Computed values

We ran r²SCAN on Heusler LiNi2Ge (space group Fm-3m) and found that its heat of formation is -0.3 eV/atom.

We ran diffusion Monte Carlo on cohesion (with LDA's fixed nodes) on SrCaMgP2 (space group #156) and found that its DMC cohesive energy is 3.52 eV/atom.

We ran AFQMC on the volume (with the RPA's size correction) on LiGaAs2O7 (space group #5) and found that its AFQMC bulk modulus is 116.4 GPa, its V0 (AFQMC) is 11.29 Å³ per atom and its auxiliary-field quantum Monte Carlo correction to the volume is -0.1 %.

When a (111)-oriented surface of Fe2ReAl (space group #225) is calculated with r²SCAN, the surface formation energy is 2.5 J/m².